DFT results

SnZnCu2Se4 (I-42m, No. 121) by optB88-vdW (remark: the same as without the splitting, since it is a metal in optB88-vdW) => highest zone-centre mode frequency (LO/TO splitting included) 213 cm^-1
zinc blende ZnSe (F-43m, No. 216) by PBE0 => highest zone-centre mode frequency (LO/TO splitting included) 251 cm^-1, LO phonon frequency at Γ 251 cm^-1; vs experiment: zone-centre LO phonon = 253 cm⁻¹ (Raman scattering)
B1 YbTe by DFT-PBEsol (remark: the same as without the splitting, since it is a metal in PBEsol) => highest zone-centre mode frequency (LO/TO splitting included) 125 cm^-1; vs experiment: zone-centre LO phonon = 145 cm⁻¹ (IR)
zircon-type VLuO4 by r2SCAN, harmonic => highest zone-centre mode frequency (LO/TO splitting included) 972 cm^-1
alpha-GaCuO2 by revPBE+D3 => highest zone-centre mode frequency (LO/TO splitting included) 731 cm^-1
1T-TiSe2 (P-3m1, No. 164) by HSE06+D3 (remark: the same as without the splitting, since it is a metal in HSE06+D3) => highest zone-centre mode frequency (LO/TO splitting included) 339 cm^-1
orthorhombic Cs2SO4 by HSEsol => highest zone-centre mode frequency (LO/TO splitting included) 1198 cm^-1
LiV3O8 (P21/m) by DFT (LDA) => highest zone-centre mode frequency (LO/TO splitting included) 1055 cm^-1
β-CrK2O4 by HSEsol => highest zone-centre mode frequency (LO/TO splitting included) 1034 cm^-1
Sn4As3 (R-3m) by r2SCAN+rVV10, harmonic (remark: the same as without the splitting, since it is a metal in r²SCAN+rVV10) => highest zone-centre mode frequency (LO/TO splitting included) 172 cm^-1
spinel Ga2ZnO4 by r2SCANh => highest zone-centre mode frequency (LO/TO splitting included) 725 cm^-1